First-principles data

hybrid DFT (HSE06) run on YCo2BGe, film with its surfaces parallel to the (100) planes, around 7 Å in thickness, indices relative to the ordered structure's axes, outermost Co exchanged for Pt finished: density of states within about 0.2 eV of the Fermi level = 0.267 states/eV per atom
HSE12s+SOC run on Ta3Cu2AuZn6 (Cmmm) finished: volume = 15 Å³ per atom
MACE-MPA-0 (machine-learned potential) run on (101)-oriented ordered Ba2.5Ca0.5Mg2 surface (P4/mmm), slab thickness = 12.6 Å finished: surface energy = 0.4 J/m²
WC run on (010)-oriented CdTe surface (Pbca), slab thickness = 13.8 Å (remark: doubtful: it includes the strain energy of another functional's geometry) finished: surface energy = 0.2 J/m²
DFT-PBEsol run on (10-11)-oriented Ti3In2 surface (R-3m), slab thickness = 11.7 Å finished: density of states within about 0.2 eV of the Fermi level = 1.206 states/eV per atom, spin polarisation near the Fermi level = -18.27 %, largest spin moment on one atom = 0.553 μB
hybrid DFT (HSE06) run on Sr3Ta2TiO9 (P-3m1), neutral Ti-on-Sr antisite (site 2 of 2), 45-atom cell finished: density of states within about 0.4 eV of the Fermi level = 0.185 states/eV per atom
AM05 run on Ti4Pt3NiGe4 (Amm2), neutral Ge vacancy defect (Vac(Ge)) (next to 1 Ni, 3 Pt and 6 Ti), vs. pure elements, 24 atoms/cell (remark: doubtful: it includes the strain energy of another functional's geometry) finished: formation energy = 4.3 eV
DFT-PBEsol run on Rh2InP (Pmmn) finished: volume = 16 Å³ per atom
DFT (LDA) run on 1T-VBr2, 2D sheet, thickness of 2 layers (remark: not the ground state) finished: magnetic moment = 1.0 μB per atom
DFT (r2SCAN) run on Cd6SO5 (R3) finished: electron effective mass = 0.08 electron masses
DFT-PBEsol run on enargite-type Cu3PSe4, Fe replacing Cu (Fe(Cu)) (site 2 of 2), substitution level 1/12 finished: net spin moment of the cell = 3 μB, largest spin moment on one atom = 2.603 μB
hybrid DFT (HSE06) run on Rb2LiCdF6 (Fm-3m) (remark: doubtful: the average over energy may be far from the value at the Fermi level itself, and can even change the other way) finished: density of states within about 0.4 eV of the Fermi level = 0.426 states/eV per atom
DFT-PBEsol run on D022 NbAl3, Co replacing Al (Co(Al)) (site 2 of 2), substitution level 1/27 (remark: doubtful) finished: net spin moment of the cell = 1.176 μB
WC run on Ta4Cr3 (P6/mmm), neutral Ta vacancy defect (Vac(Ta)) (15-fold site), simulation box of 28 atoms finished: density of states within about 0.4 eV of the Fermi level = 0.994 states/eV per atom
DFT-PBEsol run on Sc3PdO (I4/mcm) (remark: without LO-TO splitting) finished: highest zone-center phonon = 429 cm⁻¹
PET-OMAD-S (machine-learned potential) run on RbSnInCl6 (P312) finished: shear modulus (Hill average) = 3.61 GPa, Young's modulus (Hill average) = 9.93 GPa, elastic constant C11 = 24.95 GPa, elastic constant C12 = 19.35 GPa, elastic constant C13 = 9.90 GPa, elastic constant C33 = 11.41 GPa
hybrid DFT (HSE06) run on Hf2IrSi2 (Immm) finished: density of states within about 0.2 eV of the Fermi level = 0.395 states/eV per atom
DFT-PBEsol run on ScGaNb2O8 (P-1) finished: volume = 11 Å³ per atom
DFT (r2SCAN) run on (001)-oriented rock salt YSb surface, slab thickness = 15.3 Å finished: mean distance to the nearest neighbour = 3.066 Å, distance between the film's outermost nuclei = 12.63 Å, shortest distance between two atoms = 3.008 Å
r2SCAN0 run on ordered AlP0.25As0.75 (P-4m2), Ge replacing P (Ge(P)), substitution level 1/4 finished: calculated widest gap near the Fermi level = 1.532 eV, calculated gap between filled and empty levels = 0.000 eV, largest spin moment on one atom = 0.253 μB
PET-MAD-S 1.6+D3(BJ) (machine-learned potential) run on FrICl2 (R-3m) finished: bulk modulus = 23 GPa
DFT (r2SCAN) run on (11-20)-oriented HfAuIn surface (P-6m2), slab thickness = 4.7 Å finished: mean distance to the nearest neighbour = 2.894 Å, distance between the film's outermost nuclei = 3.288 Å, shortest distance between two atoms = 2.884 Å
BEEF-vdW run on CaSnGeP2 (R3m) finished: volume = 24 Å³ per atom
hybrid DFT (HSE06) run on Na3TaS4 (I-42m) finished: lattice constant a = 6.197 Å, lattice constant c = 11.85 Å